RuO2 [P42/mnm], S migration by the interstitial mechanism, at the highest saddle for diffusion along [001], S next to 2 O and 1 Ru, host Ru displaced off the lattice sites; r2SCAN meta-GGA (remark: run without spin, though r2SCAN would give the crystal moments; rough, from a coarse k-mesh); relaxation volume: 15.6 Å³
a-GaZnO (Ga:Zn = 5:1), Ga atom (neighbours O at 1.89, 1.90, 1.97 and 2.01 Å; H at 1.62 Å; nearest metal Ga at 2.97 Å; 1.62 Å from the defect) at an O vacancy holding two H (charge 0; as two H on metals; the missing O was bonded to 3 Ga; nearest metals Ga at 1.7 Å, Ga at 1.9 Å, Ga at 2.0 Å, Ga at 3.2 Å and Zn at 3.2 Å); r2SCAN meta-GGA (remark: not checked against measurements; a learned potential made the glass; includes a lasting rearrangement of the glass; with the core hole its sign may differ); initial-state Ga 1s binding-energy shift (relative to its element's mean in the defect-free film): -0.22 eV; initial-state Ga 1s binding-energy shift (relative to the same atom without the defect): -0.08 eV
monoclinic HfO$_2$ [P2$_1$/c], defect pair of a substitutional Lu impurity at the Hf site and a substitutional W impurity at the Hf site, charge 0, spin 1/2, about C1 symmetry, nucleus: Hf with 7 O at 2.04 to 2.32 Å, 3.41 Å from the atom with the most spin; DD-PBE0 on HSE06 geometries (remark: hardly checked against measurements for such a metal; the isotropic part lacks core polarization); isotropic ¹⁷⁷Hf hyperfine coupling a: 7.07 MHz; axial ¹⁷⁷Hf hyperfine coupling b (A∥ = a + 2b): 0.78 MHz
entrance-channel complex of the gas-phase Ti(CH$_3$)Cl$_3$ + H$_2$O$_2$ → Ti(OOH)Cl$_3$ + CH$_4$ protolysis, spin-zero state; PBE0-D3(BJ)//ωB97X-D3(BJ) (remark: not checked against measurements); enthalpy at 298 K relative to the separated reactants: -36.4 kJ/mol